Simulation summary

At the r²SCAN+SOC level, Ag substituting for Zn (site 1 of 3) in Ca2Zn3Al in Cm (8.33% Ag) shows a DOS near E_F (about ±0.4 eV) of 0.450 states/eV per atom.
According to r²SCAN+rVV10, the (112̄0) facet of Sn₂AsTe in R3m, rhombohedral (film thickness 8.2 Å) (remark: doubtful: it includes the strain energy of another functional's geometry) has a surface energy σ of 0.51 J m⁻².
According to DFT-r2SCAN, cobalt on the iron site (Co_Fe) (site 1 of 2) in Fe₆AlGe in P6̄m2, hexagonal (1 of 18 replaced) has a DOS near E_F (about ±0.4 eV) of 0.570 states/eV per atom, a spin polarisation in the vicinity of the Fermi level of -37.64 %, a total magnetic moment per cell of 44.35 μB and a largest local magnetic moment (spin contribution) of 2.712 μB.
At the DFT-HSE06 level, the (110) facet of Zr₂VTe₄ in C2/m, monoclinic (film thickness 11.2 Å) shows a largest local magnetic moment (spin contribution) of 2.589 μB.
At the BEEF-vdW level, the (110) facet of rock-salt DyS (film thickness 3.9 Å) (remark: not the ground state; doubtful: it includes the strain energy of another functional's geometry) shows a surface energy σ of 0.94 J m⁻².
At the DFT-r2SCAN level, neutral niobium on the tantalum site (Nb_Ta) (next to 8 Nb) in Ta₃Nb₂ in I4/mmm, tetragonal (niobium-rich, 25 atoms/cell) shows a defect formation enthalpy ΔH_f of -0.04 eV.
According to GAM, the (001) facet of InSb in P4₂/mnm, tetragonal (film thickness 11.6 Å) (remark: doubtful: it includes the strain energy of another functional's geometry) has a surface energy σ of 0.26 J m⁻².
According to DFT-r2SCAN, the (100) facet of CsCaBr₃ in Cmcm, orthorhombic (film thickness 8.6 Å) has a VBM depth below vacuum of 6.08 eV.
At the DFT-PBEsol level, vanadium on the titanium site in Hf₂NbTi₂C₅ in R3̄m, rhombohedral (1 of 8 replaced) shows a DOS near E_F (about ±0.4 eV) of 0.253 states/eV per atom.
At the DFT-PBEsol level, CoI2O6 in P21 shows a theoretical energy of the lowest unoccupied state relative to the highest occupied state of 0.202 eV.
In experiments on BaCrO4 (Pnma), the formation enthalpy is -1446 kJ/mol (298 K). At the SCAN+rVV10 level, BaCrO₄ in I4₁/amd, tetragonal (remark: doubtful: it includes the strain energy of another functional's geometry) shows a heat of formation of -2.52 eV/atom.
According to DFT-r2SCAN, neutral phosphorus on the nitrogen site (P_N) (site 5 of 7) in Ga₆Al₂N₇P in P3m1, trigonal (calculated in a cell of 48 atoms) has an average outward movement of the atoms coordinating the defect site of 0.303 angstrom and a maximum atomic displacement in the host lattice of 0.353 angstrom.
According to DFT-HSE06, a neutral silver vacancy defect (Vac_Ag) in Sc₄AuAg₂In in R3̄m, rhombohedral (32-site supercell, all Δμ = 0 relative to the elemental phases) (remark: doubtful: it includes the strain energy of another functional's geometry) has a defect formation enthalpy ΔH_f of 1.19 eV.
At the DFT-r2SCAN level, yttrium on the scandium site (Y_Sc) (next to 1 As, 3 P and 2 S) in Sc₆As₂P₃S in P1̄, triclinic (1 of 18 replaced) shows a DOS near E_F (about ±0.4 eV) of 0.195 states/eV per atom.
According to DFT-PBEsol, S substituting for O (site 2 of 3) in HfTi3O8 in Immm (1 in 32) has an energy of substitution of 4.34 eV.
According to AM05, tin on the phosphorus site (Sn_P) (next to 1 La, 2 Sc and 3 Y) in LaY₂ScP₄ in P2/m, monoclinic (1 of 16 replaced) has a DOS near E_F (about ±0.4 eV) of 0.254 states/eV per atom.
According to DFT-PBEsol, the (101) facet of Zr₅Fe₄Rh in P4/mmm, tetragonal (film thickness 12.4 Å) has a vacuum work function of 3.98 eV.
At the DFT-r2SCAN level, the (100) facet of CaTaIr in P4/nmm, tetragonal (film thickness 11.1 Å) shows a vacuum work function of 3.56 eV.
According to PET-MAD-S 1.6 (machine-learned potential), Sn substituting for Bi (site 1 of 2) in BiO2 in Pnna (1 in 16) has an energy of substitution of -0.55 eV.
At the DFT-PBEsol level, the (010) facet of LaYPd₂In₄ in Amm2, orthorhombic (film thickness 11.4 Å) (remark: doubtful) shows a DOS near E_F (about ±0.2 eV) of 0.562 states/eV per atom.
At the MS1 level, a neutral native silicon interstitial (Siᵢ) in LaV₂Si₂C in P4/mmm, tetragonal (calculated in a cell of 24 atoms) shows a DOS near E_F (about ±0.4 eV) of 0.547 states/eV per atom.
At the HSEsol level, rhodium on the silicon site (Rh_Si) (6-fold site) in Pt₂Si₃ in P6₃/mmc, hexagonal (1 of 18 replaced) shows a DOS near E_F (about ±0.4 eV) of 0.249 states/eV per atom.
At the MACE-MPA-0+D3(BJ) (machine-learned potential) level, Mg₂Zn₃S₄Se in Imm2, orthorhombic shows a V/N of 21.3 Å^3/atom.
According to TASK, the (001) surface of SrAgBi in P4/nmm (7.5 Å film) has a theoretical lowest direct band-gap energy E_dir of 0.467 eV.